Computed values

DFT-PBEsol gives a sheet of GeS an electron effective mass of 0.17 m₀.
In the lab, SiO2 (amorphous) shows an electron mass of 0.5 m_e (film, tunnelling effective mass, thermally grown thin oxide, Fowler-Nordheim tunnelling). mBJ predicts that high quartz (silica) has an electron effective mass of 0.57 m₀.
SCAN gives Cd4S2SeTe [P3m1, #156] (remark: doubtful: the gap is so narrow that the bands may be inverted) an electron effective mass of 0.09 m₀.
PBE+D3 gives AlGa3O6 [R3, #146] ((0001) in-plane biaxial strain of +2%, no out-of-plane cell relaxation) an electron effective mass of 0.24 m₀.
LAK gives a sheet of GaAlO3 an electron effective mass of 0.40 m₀.
PBE+D3(BJ) gives Cu2CdSiSe4 [I-4, #82] an electron effective mass of 0.06 m₀.
DFT-PBEsol predicts that a sheet of In3GaTe2Se2 (+2% uniaxial strain in its plane, at right angles to a shortest lattice vector, other dimensions held) has an electron effective mass of 0.17 m₀.
DFT-PBE gives GeSi2O6 [C2] (+0.5% biaxial strain in the (100) plane) an electron effective mass of 0.55 m₀.
DFT-r2SCAN gives MgCdZn3S5 [R3m] an electron effective mass of 0.20 m₀.
DFT-PBE predicts that Al3As2Sb [Imm2] has an electron effective mass of 0.33 m₀.
PBEsol+U gives HfZrGe2O8 [I-4] an electron effective mass of 0.80 m₀.
DFT-PBEsol gives Ruddlesden–Popper Ba3Zr2O7 an electron effective mass of 0.51 m₀.
DFT-r2SCAN predicts that PbSrHfTiO6 [F-43m] has an electron effective mass of 0.75 m₀.
WC gives CaCo2Se4 [Fd-3m, #227] an electron effective mass of 0.42 m₀.
DFT-r2SCAN predicts that WMoO6 [Cmm2] (remark: doubtful) has an electron effective mass of 0.43 m₀.
RPBE predicts that InAl3O6 [Cm] has an electron effective mass of 0.35 m₀.
DFT-PBE gives cubic calcium titanate an electron effective mass of 0.56 m₀.
DFT-PBE gives yttrium tantalate [P-4m2, #115] (remark: doubtful) an electron effective mass of 0.68 m₀.
PBEsol+D3(BJ) gives In3GaP4 [R3m, #160] (under biaxial strain of -0.8% in the (0001) plane) an electron effective mass of 0.09 m₀.
DFT-PBEsol gives SnGeSi2O8 [C2, #5] ((001) in-plane biaxial strain of +3.6%, no out-of-plane cell relaxation) an electron effective mass of 0.63 m₀.
DFT-PBE predicts that a sheet of platinum diselenide (in-plane uniaxial ε = -2.4%, ⊥ shortest lattice translation) (remark: doubtful) has an electron effective mass of 0.29 m₀.
DFT-PBEsol gives Ge3Si3N8 [R3] an electron effective mass of 0.36 m₀.
DFT-r2SCAN gives Ge5SiN8 [I-4, #82] ((001) in-plane biaxial strain of +2%, no out-of-plane cell relaxation) an electron effective mass of 0.24 m₀.
rev-vdW-DF2 predicts that rhombohedral chromium tribromide (remark: doubtful) has an electron effective mass of 1.89 m₀.
DFT-PBEsol gives BaB2S4 [Cc, #9] (under biaxial strain of -1.2% in the (100) plane) an electron effective mass of 1.16 m₀.
DFT-PBE gives Lu2ZrN2S2 [P-6m2, #187] an electron effective mass of 0.56 m₀.
DFT-PBE gives NaLi7O4 [R-3m, #166] an electron effective mass of 0.49 m₀.
DFT (LDA) predicts that Zn2SSe [Cm] has an electron effective mass of 0.13 m₀.
DFT-PBE predicts that NaAgCl2 [P3m1] has an electron effective mass of 0.40 m₀.
WC gives cubic BaCl2 [Fm-3m] (remark: doubtful) an electron effective mass of 0.94 m₀.
DFT-r2SCAN gives β-Zr2N2S (shear strain of +1.5% between the [1-100] and [11-20] directions) an electron effective mass of 0.43 m₀.
DFT-PBEsol gives a sheet of PbHgSe2 (in-plane εxx = εyy = +1.5%) (remark: doubtful: the gap is so narrow that the bands may be inverted) an electron effective mass of 0.04 m₀.